ordered Cd0.5Hg0.5BeTe2 (#121) | HSE06 | formation energy: -0.40 eV/atom
GaCo4Sc5 (#123) | r2SCAN (remark: doubtful: it includes the strain energy of another functional's geometry) | formation energy: -0.40 eV/atom
BiCdRbBrCl5 (#1) | LAK (remark: doubtful: it includes the strain energy of another functional's geometry) | formation energy: -1.55 eV/atom
TiSn7O16 (C2) | r2SCAN | formation energy: -2.06 eV/atom
Al5LiS4Se4 (#111) | HSE06 | formation energy: -1.13 eV/atom
VS (Pnma) | TM (remark: doubtful: it includes the strain energy of another functional's geometry) | formation energy: -1.03 eV/atom [experiment: VS (phase not stated): formation enthalpy -188 kJ/mol, or -0.974 eV/atom (298 K)]
RuLaGe (#129) | PBEsol | formation energy: -0.69 eV/atom
NiRe2O8 (nickel perrhenate) (#164), free-standing 2D crystal, 1L | r2SCAN+rVV10 | formation energy: -1.59 eV/atom
GaPd2Ca2 (#15) | PBEsol | formation energy: -0.76 eV/atom
Hf5ZrZn2P2 (Cm) | GAM (remark: doubtful: it relaxed to a cell whose proportions differ from the given one's by over 8%) | formation energy: -0.35 eV/atom
WRb2ClI5 (#107) | PBEsol | formation energy: -0.94 eV/atom
GaCo2Nb2Sb (#122) | MACE-MPA-0 (machine-learned potential) | formation energy: -0.30 eV/atom
Cs2PdTeSe (Pmc21) | PBEsol | formation energy: -0.86 eV/atom
ScGdGe (#139) | MS0 (remark: doubtful: it includes the strain energy of another functional's geometry) | formation energy: -0.77 eV/atom
ordered Cu2Zn0.5Cd0.5GeSSe3 (#8) | PBEsol | formation energy: -0.35 eV/atom
ordered Ta0.5Nb0.5MoCo5Al (#44) | PBEsol | formation energy: -0.19 eV/atom
GaCuSTe (#9) | PBEsol | formation energy: -0.40 eV/atom
SnIn3Au2Pd (#2) | PET-OMAD-S (machine-learned potential) | formation energy: -0.27 eV/atom
Nb2FeTe3S3 (#8) | MACE-MPA-0 (machine-learned potential) (remark: doubtful: it includes the strain energy of another functional's geometry) | formation energy: -0.54 eV/atom
InTi5 (#38) | LDA (remark: doubtful: it includes the strain energy of another functional's geometry) | formation energy: -0.04 eV/atom
Zn3Ni6V2Ta (#65) | AM05 (remark: doubtful: it includes the strain energy of another functional's geometry) | formation energy: -0.26 eV/atom
Rh3MgCa2 (#194) | r2SCAN+rVV10 | formation energy: -0.40 eV/atom
Zn2AlIr6Nb3Ca3 (#22) | r2SCAN | formation energy: -0.56 eV/atom
Mo2SSe2Te (Cm), sheet, 1 layer | r2SCAN+D3(BJ) | formation energy: -0.60 eV/atom
RuTi3 (#225) | PET-OMat-S (machine-learned potential) | formation energy: -0.28 eV/atom
Ti2Co5Cu (I4/mmm) | PBEsol | formation energy: -0.26 eV/atom
double perovskite barium calcium tungstate (#225) | HSE06 | formation energy: -2.85 eV/atom
SbS2 (#12) | rVV10 | formation energy: -0.33 eV/atom
ordered In0.2Al0.8As0.8Sb0.2 (#160) | PBEsol | formation energy: -0.30 eV/atom
Sn2InAg12 (#87) | SCAN+rVV10 (remark: doubtful: it includes the strain energy of another functional's geometry) | formation energy: 0.00 eV/atom
SnPbSSe (#166) | HSE06 (remark: doubtful: it includes the strain energy of another functional's geometry) | formation energy: -0.47 eV/atom
Sc3CaLi4 (#65) | PET-OMAD-S (machine-learned potential) | formation energy: 0.22 eV/atom